Simulation summary

r2SCAN with semicore states gives an O atom (bonded to 2 Ga and 1 Zn at 1.84 to 1.98 Å) in amorphous Ga-Zn-O with Ga:Zn = 1:1 (defect-free, melt-quenched sample 6) (remark: such values missed their lab check; a learned potential made the glass) a C_Q(¹⁷O) of 5.17 MHz.